Simulation summary

With r2SCAN, we obtain for the Pd5BiAs (11-20) surface (space group R-3, no. 148) a surface energy of 1.0 J/m².
Calculations on the ZrTc2 (10-13) surface (space group P63/mmc, no. 194) with PBEsol yield a surface energy of 2.7 J/m².
Calculations on the (10-11) surface of Rb4BaI6 (space group R-3c) with r2SCAN+rVV10 yield a surface energy of 0.2 J/m².
Calculations on the Ti3Zn3N (111) surface (space group Fd-3m, no. 227) with r2SCAN yield a surface energy of 1.9 J/m².
Calculations on the Ba8La15WO32 (10-11) surface (space group R-3m, no. 166) with r2SCAN (remark: may be polar) yield a surface energy of 0.7 J/m².
With r2SCAN+rVV10, we obtain for the Mg2Sn2As3P (100) surface (space group C2, no. 5) a surface energy of 0.9 J/m².
With r2SCAN+rVV10, we obtain for the (230) surface of Cu2CdSiSe4 (space group Pmn21) (remark: perhaps lowered by a distortion) a surface energy of 0.4 J/m².
With r2SCAN, we obtain for the (112) surface of Sr2Pd3Sb3 (space group Immm) a surface energy of 0.8 J/m².
Calculations on the Mn2Al2As (112) surface (space group C2/m, no. 12) with r2SCAN yield a surface energy of 0.9 J/m².
Calculations on the Hg4Se3S (230) surface (space group Pmn21, no. 31) with r2SCAN+rVV10 (remark: perhaps lowered by a distortion) yield a surface energy of 0.2 J/m².
With r2SCAN, we obtain for the K2FeC4O4 (011) surface (space group Fddd, no. 70) (spin-paired calculation) (remark: perhaps lowered by a distortion) a surface energy of 0.2 J/m².
With r2SCAN, we obtain for the Ti3Si4 (113) surface (space group Cmcm, no. 63) a surface energy of 1.4 J/m².
Calculations on the cation-ordered orthorhombic zinc titanium nitride (120) surface with r2SCAN yield a surface energy of 1.8 J/m².
Calculations on the Bi5Ir2O12 (11-2) surface (space group C2/m, no. 12) with r2SCAN (remark: perhaps lowered by a distortion) yield a surface energy of 0.4 J/m².
Calculations on the Ca3LaMn2O8 (001) surface (space group Amm2, no. 38) with r2SCAN yield a surface energy of 1.0 J/m².
With r2SCAN, we obtain for the Ba2SrPd (013) surface (space group Immm, no. 71) a surface energy of 0.4 J/m².